Calculated properties

When HfZr$_4$C$_2$N$_3$ (R$\bar{3}$m) (+3.6% uniaxial strain along [0001], other dimensions held) is calculated with DFT (PBE), the calculated bandgap energy is 0.00 eV. We ran DFT (PBE) on L12 MnNi$_3$ (-2% uniaxial strain along [111]) and found that its net spin moment is 1.19 Bohr magnetons per atom. When unstrained MnNi3 (Cu3Au type (L1_2), Pm-3m) is measured, the saturation moment per atom is 1.02 μB. We ran DFT (LDA) on platinum diarsenide (P$\bar{3}$m1) and found that its calculated bandgap energy is 0.00 eV. Measurements on PtAs2 (Pa-3) find a band gap of 0.8 eV (polycrystal, thermal gap, approximate, sintered sample, from 700-1000 K data, resistivity vs temperature). When Ga$_4$SbAs$_3$ (P$\bar{4}$3m) (on the lattice of In4SbAs3) is calculated with DFT (r2SCAN), the bulk modulus B$_0$ is 19 GPa. We ran optB88-vdW on Pb2TeS (Ima2) (on the lattice of Hg2TeS) and found that its density of states within about 0.2 eV of the Fermi energy is 0.268 states/eV per atom. We ran DFT (PBEsol) on Ti$_2$RuFeO$_6$ (R3) (at 3 GPa) and found that its atomic volume is 9.5 A^3/atom. We ran WC on CuCo$_2$ (P$\bar{6}$m2) and found that its density of states within about 0.4 eV of the Fermi energy is 0.896 states/eV per atom, its spin polarization around the Fermi energy is -58.24 % and its largest on-site spin moment is 1.693 μB. We ran MACE-MPA-0 (machine-learned potential) on In$_2$GaYTe$_6$ (P$\bar{6}$m2) and found that its ΔE$_f$ is -0.36 eV per atom. We ran DFT (PBEsol) on W$_3$Mo$_2$C$_5$ (Cm) (-0.75% biaxial strain in the (100) plane) and found that its length of lattice vector a is 7.577 angstrom, its lattice constant b is 2.878 angstrom, its c is 9.766 angstrom, its density is 13.14 g/cc, its average nearest-neighbor distance is 2.171 angstrom and its minimum first-shell distance around Mo is 2.173 angstrom. When ZrRu$_3$C (Pm$\bar{3}$m) is calculated with LDA+SOC, the density of states within about 0.2 eV of the Fermi energy is 0.319 states/eV per atom. When In$_5$P$_2$As$_3$ (Imm2) is calculated with optB88-vdW (remark: doubtful: it includes the strain energy of another functional's geometry), the ΔE$_f$ is -0.21 eV per atom. We ran rVV10 on hcp Al (P63/mmc) (+1% biaxial strain in the (0001) plane) and found that its lowest optical phonon frequency at Γ (imaginary shown as negative) is 142.7 cm-1.